Task: estimate the GGA-PBE result for Zr4Sc2GaTe2 [Amm2] (remark: doubtful: it includes the strain energy of another functional's geometry).
Answer: energy of mixing ΔE$_{mix}$ (reference states: Sc$_{6}$GaTe$_{2}$ and Zr$_{6}$GaTe$_{2}$, both in space group P$\bar{6}$2m) -18.99 meV atom⁻¹